{"compound": "gas-phase atomization of BaI to Ba + I", "method": "r2SCAN-D4//ωB97X-D3(BJ)", "remark": "not checked against measurements; the neutral has a lower form", "bond dissociation energy (BDE) at 0 K [eV]": 3.63}
{"compound": "AsOBr3 → AsBr3 + O (gas phase)", "method": "PBE0-D3(BJ)//ωB97X-D3(BJ)", "remark": "not checked against measurements", "bond dissociation energy (BDE) at 0 K [eV]": 2.92}
{"compound": "gas-phase dissociation Me2NNH2 → CH3N(CH2)NH2 + H", "system": "parent molecule: 1,1-dimethylhydrazine", "method": "r2SCAN-D4//ωB97X-D3(BJ)", "remark": "not checked against measurements", "bond dissociation energy (BDE) at 0 K [eV]": 3.73}
{"compound": "gas-phase dissociation TaCl3(NEtMe) → TaCl3 + NEtMe", "method": "PBE0-D3(BJ)//ωB97X-D3(BJ)", "remark": "not checked against measurements; a ground state's spin is unsure", "bond dissociation energy (BDE) at 0 K [eV]": 3.82}